DFT results

We ran GGA-PBEsol on tetragonal MgSnN₂ [I4̄2d, tetragonal] and found that its hole eff. mass (directional harmonic avg.) is 0.346 m_0.
We ran GGA-PBEsol on AlIn3N4 [Pm-3m] and found that its ρ_calc is 7.596 g/cm3, its mean nearest-neighbour distance is 2.269 angstrom, its a-axis length is 4.538 angstrom and its mean bond length between the N site and its 6 nearest neighbours is 2.269 angstrom.